With N12-SX, we obtain for LaH2I [#164] a CBM effective mass of 0.77 m_0.